Calculated properties

crystal  space group  functional  share of the lattice thermal conductivity that is tunnelling between modes in r2SCAN+U at 300 K [%]  ratio of the best direction's lattice thermal conductivity to the worst's at 300 K by the Boltzmann equation in r2SCAN+U  lattice thermal conductivity in its worst direction at 300 K by the Boltzmann equation in r2SCAN+U [W/(m K)]  mean width of the phonons, as a share of their frequency, in r2SCAN+U at 300 K [%]  mean lattice thermal conductivity at 300 K by the Boltzmann equation in r2SCAN+U [W/(m K)]
PdMoO4  P-1  Boltzmann equation in r2SCAN+U  2.19  2.71  5.91  1.4  12.12